Calculated properties

We ran r2SCAN on r2SCAN+rVV10 geometries on a C atom (in a molecule with no bond to the surface; bonded to 2 H and 2 C; C-C 1.48 to 1.52 Å) of intact adsorbed butanal on non-crystalline SiO2 carrying 4.1 OH per nm² of surface (coverage 0.69 per nm²) (remark: one small patch, and a learned potential made the glass; the surface is metastable, as it has a lower form; at best metastable, as a reacted form is lower) and found that its Bader charge of C (ground state) is 0.02 e, its Bader charge of C (with the core hole, counting its charge) is -1.10 e and its adsorbate's gain of Bader electrons with the core hole (which overstates the charge transfer) is 0.07.